Calculated properties

## Al-substituted rutile TiO2 (8-f.u. supercell, 2 Al_Ti, 1 oxygen vacancy), lowest arrangement found, (110) film strained 50% of the way to the lattice of IrO2, space group Cm
r2SCAN+rVV10 results
remark: not checked against measurements
deformation energy vs. the unstressed lattice: 36.2 meV per formula unit
⟨σ_∥⟩ (tension positive): 6.3 GPa
ε_in-plane imposed through the basal lattice constant (tensile strain positive): -0.66 %
strain applied to the film plane via the c lattice parameter (tension positive): 3.51 %

## Ru(CH2CHCHCH2)(CO)3 + O3 + H2 thermal ALD of Ru on an Ru(0001) substrate, reactants dosed in the order listed, doses: 10 Pa for 2 s then 100 Pa for 10 s then 100 Pa for 10 s, with 5 s purges
a mean-field microkinetic model on r2SCAN+rVV10//rev-vdW-DF2 (worse than guessing on published processes) results
remark: this model missed its lab check; the precursor already loosens a ligand as it lands; the model has no sink for the precursor's carbon, so any that stays limits growth
lower limit of the ALD temperature window (scanned from 50 to 400 °C): 150 °C

## aqueous conversion of [Ta(NO3)(OH)4(H2O)] (distorted octahedral, singlet, ligand bound by 1 O) to [Ta(NO3)(OH)4] (octahedral, singlet, ligand bound by 2 O), balanced by liquid water; ligand, in any protonation state: nitrate
PBE0-D3(BJ)/SMD//B3LYP-D4 with no outer waters results
remark: not checked against measurements
standard ΔG at 25 °C: 8.1 kJ/mol

## surface reaction HCO_ads → CO_ads + H_ads on CoSi2(110), Co/Si termination
r2SCAN+rVV10//rev-vdW-DF2 results
remark: not checked against measurements
Δ_rE for separately adsorbed species: -0.57 eV

## a-In-Ga-O (cation ratio In:Ga = 1:5), Ga atom (neighbours O at 1.82, 1.84 and 1.86 Å; nearest metal Ga at 3.00 Å; 1.66 Å from the defect) with the most spin in its sphere at an O vacancy (charge +1; the missing O was bonded to 1 In and 2 Ga; nearest metals Ga at 1.7 Å, In at 1.9 Å, Ga at 2.3 Å, Ga at 3.2 Å and Ga at 3.4 Å)
LAK on r2SCAN geometries results
remark: not checked against measurements; a learned potential made the glass; the isotropic part lacks core polarization; this form is never the stable one in HSE06
isotropic component of the ⁶⁹Ga hyperfine coupling tensor: 1470 MHz
gallium-69 principal hyperfine value of least magnitude: 1400 MHz
intermediate-magnitude principal value of the ⁶⁹Ga hyperfine tensor: 1404 MHz
largest-magnitude principal value of the ⁶⁹Ga hyperfine tensor: 1606 MHz

## gas-phase reaction In(NEtMe)3 → InH(NEtMe)2 + MeN=CHMe
r2SCAN-D4//PBE0-D3(BJ) results
remark: not checked against measurements
one-step enthalpic barrier at 298 K: 120.5 kJ/mol

## gas-phase reaction SnMe3(dmae) → SnMe3 + dmae, dmae: 2-dimethylaminoethoxo
a collision-limit estimate on ωB97M-V//PBE0-D3(BJ) results
remark: not checked against measurements
log₁₀ of the upper-bound high-pressure-limit rate coefficient in s⁻¹ at 200 °C: -18.7
log₁₀ of the upper-bound high-pressure-limit rate coefficient in s⁻¹ at 300 °C: -11.9
log₁₀ of the upper-bound high-pressure-limit rate coefficient in s⁻¹ at 400 °C: -7.2

## C49 TiSi2 in Cmcm, r2SCAN-relaxed structure, a < c < b
PBEsol + Boltzmann transport with a constant mean free path results
remark: not checked against measurements
three-axis average of the transverse orbital MR at a field-mean free path product of 100 T nm: 2.5 %
three-axis average of the transverse orbital MR at a field-mean free path product of 1000 T nm: 58 %
orbital contribution to the longitudinal magnetoresistance at Bλ = 100 T nm, averaged over x, y and z: 1.6 %
orbital contribution to the longitudinal magnetoresistance at Bλ = 1000 T nm, averaged over x, y and z: 30 %

## amorphous InGaZnO4, O atom (neighbours Zn at 1.98 Å (which has 4 O), In at 2.11 Å (6 O), In at 2.14 Å (3 O), Zn at 2.22 Å (4 O); 3.5 Å from the defect) at an O vacancy holding one H (charge 0; as H on metal; the missing O was bonded to 1 In and 3 Zn; nearest metals In at 1.6 Å, Zn at 2.2 Å, Zn at 2.3 Å, Zn at 3.0 Å and In at 3.2 Å)
HSE06 on r2SCAN geometries results
remark: not checked against measurements; a learned potential made the glass; it may ionize in a larger cell; this form is never the stable one in HSE06
isotropic hyperfine interaction constant of the ¹⁷O nucleus: -73.3 MHz
principal ¹⁷O hyperfine coupling constant of smallest magnitude: -65.3 MHz
¹⁷O hyperfine principal value (intermediate in magnitude): -65.6 MHz
principal value of A(¹⁷O) with the largest magnitude: -88.9 MHz

## initially adsorbate-free p(2×2) asymmetric-dimer Si(100) slab with Cl added at an areal density of 10.2 nm⁻², one impact of a neutral 25 eV Ar atom, incident along the normal, aimed at a point 0.1 Å from the highest atom, which is Cl, on a line that passes 0.10 Å from Cl 1.0 Å above the top and 1.68 Å from Si at the top, slab at 0 K, at the moment of the greatest force on the projectile
r2SCAN molecular dynamics results
remark: one trajectory, not a mean
net force on the projectile: 32.3 eV/Å
distance between the projectile and the nearest Cl atom: 1.64 Å
depth z of the projectile (z = 0 at the topmost host atom, z > 0 below): -2.40 Å
kinetic energy of the projectile: 6.14 eV

## amorphous In-Ga-Zn oxide (In:Ga:Zn = 1:1:2), O atom (bonded to 1 Ga and 2 Zn; to 1 In, 1 Ga and 2 Zn without the defect; 3.17 Å from the defect) at interstitial H (charge +1; as a hydroxyl; nearest metals Zn at 2.3 Å, In at 2.6 Å, In at 2.8 Å, Ga at 2.8 Å and Zn at 3.3 Å)
HSE06 on r2SCAN geometries results
remark: such values missed their lab check; a learned potential made the glass
¹⁷O QCC (C_Q): 2.59 MHz

## GaN in P6_3mc, cleavage along the (11-20) plane, wurtzite-type, cleavage plane between layers spaced 1.59 Å apart, exposing gallium and nitrogen on each face
r2SCAN results
cleavage stress σ at an opening of 1.05 Å (unrelaxed): 25.0 GPa
cleavage stress σ at an opening of 1.4 Å (unrelaxed): 15.3 GPa
cleavage stress σ at an opening of 1.9 Å (unrelaxed): 6.82 GPa
cleavage stress σ at an opening of 2.6 Å (unrelaxed): 2.35 GPa
cleavage stress σ at an opening of 3.6 Å (unrelaxed): 0.58 GPa

## surface reaction NbF2* + H* → NbF* + HF* on the Si-terminated NbSi2(10-12) surface
harmonic transition-state theory on optB88-vdW//rev-vdW-DF2 results
remark: the same calculation in rev-vdW-DF2 missed its lab check on barriers; the saddle is only one stage's, and another may be higher; DFT didn't follow the whole path; the saddle is mainly another motion than the bond's breaking
log10 k_b (s⁻¹ per site, unit coverages) at 300 °C: 9.5

## amorphous In-Zn oxide (In:Zn = 1:3), Zn atom (with a share of the trapped electrons; neighbours O at 1.97, 1.99 and 2.14 Å; nearest metal Zn at 2.54 Å; 1.82 Å from the defect) at an O vacancy (charge 0; the missing O was bonded to 1 In and 3 Zn; nearest metals Zn at 1.4 Å, Zn at 1.8 Å, In at 2.0 Å, Zn at 2.5 Å and Zn at 3.1 Å)
HSE06 ΔSCF on r2SCAN geometries results
remark: not checked against measurements; a learned potential made the glass; the structure isn't a minimum in HSE06
Zn 2p core-level shift (CLS) from the mean Zn binding energy in the pristine film: -0.03 eV

## C in Fd-3m, Er on C's site
r2SCAN results
minimum Er–C interatomic distance in charge state +2: 1.91 Å
Er displacement from the ideal lattice site, charge state +2: 0.34 Å
minimum Er–C interatomic distance in charge state +1: 1.90 Å
Er displacement from the ideal lattice site, charge state +1: 0.42 Å
minimum Er–C interatomic distance in charge state 0: 1.92 Å
Er displacement from the ideal lattice site, charge state 0: 0.31 Å

## AbC CbA-stacked bilayer PtSe2 with antiparallel layer orientation, biaxial strain of -2%, stacking sequence read from the bottom up, capital letters denote anions
rev-vdW-DF2 results
remark: not checked against measurements; sensitive to the choice of valence shells
relative stacking energy (AbC AcB set to zero): 109.76 meV per unit cell
vdW gap d_vdW (atomic plane to atomic plane): 3.757 Å

## the reaction NH3* + F* → NH2* + HF* on Cu(111)
RPBE//rev-vdW-DF2 results
remark: not checked against measurements
Δ_rE for separately adsorbed species: 0.60 eV

## a-SiO2 terminated by OH at an areal density of 4.1 nm⁻², band of the bend of OH bonded to Si (mixed with the Si-O stretch of OH bonded to Si; motion of the slab's own bonds; the higher in wavenumber of 2 such; one mode per cell) at the reacting site before the step O-H* + SiMe3Cl → O-SiMe2Cl* + CH4, 1.5 nm² per periodic cell
r2SCAN+rVV10 results
remark: one small patch, and a learned potential made the glass; less sure, as it couples to atoms that were held
proportion of the band due to the named motion: 61 %

## substitutional P at a lattice site 0.7 Å below the stepped Ir(211) surface
rev-vdW-DF2 results
vertical position of P above the clean surface's outermost atoms: -0.88 Å
shift of P from its lattice site: 0.34 Å
nearest-neighbor P–Ir distance: 2.39 Å
P Bader charge: 0.20 e
maximum displacement of the host atoms: 0.51 Å

## the gas-phase dissociation TaO2Br → TaO2 + Br
ωB97M-V//ωB97X-D3(BJ) results
remark: not checked against measurements
0 K bond dissociation energy: 3.93 eV

## the gas-phase dissociative ionization e⁻ + NiF(OH) → NiF⁺ + OH + 2 e⁻
ωB97M-V//ωB97X-D3(BJ) results
remark: not checked against measurements
E_th (thermochemical, 0 K): 13.27 eV

## elementary step HCOOH* + Cl* → HCOO* + HCl* on Rh(211)
harmonic transition-state theory on optB88-vdW//rev-vdW-DF2 results
remark: the same calculation in rev-vdW-DF2 missed its lab check on barriers; freeing the products takes more than this barrier; a reactant or product has no intact minimum
log10 of the forward rate constant in site⁻¹ s⁻¹ at 200 °C and unit coverages: 4.5
log10 of the forward rate constant in site⁻¹ s⁻¹ at 300 °C and unit coverages: 6.0
log10 of the forward rate constant in site⁻¹ s⁻¹ at 400 °C and unit coverages: 7.0

## gas-phase dissociation NHSiMe3 → (CH3)2SiNH + CH3, parent molecule: trimethylsilylaminyl radical
ωB97M-V//ωB97X-D3(BJ) results
remark: not checked against measurements
0 K bond dissociation energy: 1.81 eV

## protolytic elimination of HI from TiI4 + H2O2 to form Ti(OOH)I3 in the gas phase
ωB97M-V//ωB97X-D3(BJ) results
Eckart tunnelling correction κ for the highest-energy TS at 100 °C: 1.2
Eckart tunnelling correction κ for the highest-energy TS at 200 °C: 1.1
Eckart tunnelling correction κ for the highest-energy TS at 300 °C: 1.1
Eckart tunnelling correction κ for the highest-energy TS at 400 °C: 1.1